DFT results

Within HSE06 on r²SCAN geometries, a Zn atom (neighbours O at 1.86, 1.91, 1.99 and 2.11 Å; nearest metal In at 2.97 Å; 2.72 Å from the defect) at interstitial H (charge 0; as H on metal; nearest metals Zn at 1.7 Å, Zn at 2.7 Å, Zn at 2.8 Å, Ga at 2.9 Å and Zn at 3.0 Å) in amorphous form of InGaZnO4 (remark: a learned potential made the glass; the isotropic part lacks core polarization; this form is never the stable one in HSE06) is found to have an isotropic HFCC of ⁶⁷Zn of -7.5 MHz, a ⁶⁷Zn hyperfine tensor eigenvalue closest to zero of -7.3 MHz, a principal value of A(⁶⁷Zn) with the second-largest magnitude of -7.5 MHz and a ⁶⁷Zn hyperfine principal value (largest in magnitude) of -7.9 MHz.